DFT results

Compound	Space group	Case	Functional	Result	experiment
α-quartz GeO2	P3121	-	HSEsol	calculated E_g (direct) 5.076 eV	band gap 6.6 eV (hexagonal, quartz type)
HfPtS4	P2/m	-	HSE06@PBE	calculated E_g (direct) 1.837 eV	-
Ba2ZrTiO6	P4/mmm	(001) in-plane biaxial strain of -3%	DFT-PBEsol	cell volume per atom 13.2 Å³ per atom	-
Ru3Cu2NiAl6	Cmmm	-1.2% [010] uniaxial strain	DFT (r2SCAN)	calculated bandgap 0.00 eV	-